DFT results

AlLaS$_3$ [R$\bar{3}$c] by DFT (r2SCAN) (remark: doubtful: the cell and its end members may not have kept one structure) -> E$_{mix}$ (ref. La$_2$S$_3$ and Al$_2$S$_3$, both R$\bar{3}$c) 27.28 meV per atom